DFT results

[SevenNet-0 (machine-learned potential)] Ga4AlN4As in I-4m2 (remark: doubtful: it relaxed to a cell whose proportions differ from the given one's by over 8%): lowest optical phonon frequency at Γ (imaginary shown as negative) = 62.11 cm⁻¹